First-principles data

Q: What does HSE06+D3(BJ) give for monoclinic C₄H₉As₇ [P2₁/m, #11] (remark: doubtful)?
A: The theoretical minimum direct energy gap is 0.443 eV.

Task: estimate the TPSSh result for rhombohedral ScInS₂ [R3m, #160].
Answer: theoretical minimum direct energy gap 2.002 eV

Q: What does GW (G₀W₀@r²SCAN) give for trigonal ordered Hg₀.₂₅Zn₀.₇₅S [P3m1, #156]?
A: The theoretical minimum direct energy gap is 1.916 eV.

Task: estimate the HSE result for cubic NbMnIrAl [F4̄3m, #216] (remark: doubtful).
Answer: theoretical minimum direct energy gap 1.152 eV

Task: estimate the HSE result for monoclinic ordered Mg₀.₅Hg₀.₂₅Zn₀.₂₅S [Cm, #8] (on the lattice of Cd2HgZnS4).
Answer: theoretical minimum direct energy gap 2.208 eV

Task: estimate the HSE result for orthorhombic ZnSiP₂ [Aem2, #39].
Answer: theoretical minimum direct energy gap 0.950 eV
When ZnSiP2 (chalcopyrite, I-42d) is measured, the smallest direct gap is 2.98 eV (A transition, pseudodirect material).

Q: What does HSE06+D3(BJ) give for gamma-InSe [R3m]?
A: The theoretical minimum direct energy gap is 1.161 eV.
In experiments on it, the smallest direct gap is 1.35 eV (rhombohedral).

Q: What does GGA-PBEsol give for triclinic C₄H₁₂I₄N₂ [P1̄, #2] (at 8 GPa)?
A: The theoretical minimum direct energy gap is 1.523 eV.

Task: estimate the HSE result for cubic Zr₅SnN₈ [F4̄3m, #216].
Answer: theoretical minimum direct energy gap 2.100 eV, hole effective mass mh* harmonically averaged over directions 0.662 mₑ, Voigt–Reuss–Hill shear modulus 102.6 GPa, aggregate Young's modulus Y (VRH) 265.9 GPa, C11 321.5 GPa and C12 163.8 GPa

Task: estimate the WC result for orthorhombic ordered K₂Na₀.₂₅Li₀.₇₅As [Imm2, #44] (on the lattice of K8NaLi3P4).
Answer: theoretical minimum direct energy gap 0.493 eV

Task: estimate the HSE06+D3 result for rhombohedral Lu₂S₃ [R3̄m, #166] (-1% biaxial strain in the (0001) plane).
Answer: theoretical minimum direct energy gap 3.567 eV, hole effective mass mh* harmonically averaged over directions 0.749 mₑ, strain energy per atom 2.459 meV per atom and direction-averaged in-plane stress σip (positive for tension) -1.303 GPa

Task: estimate the r²SCAN result for Zn8S6TeSe [Pm].
Answer: theoretical minimum direct energy gap 2.300 eV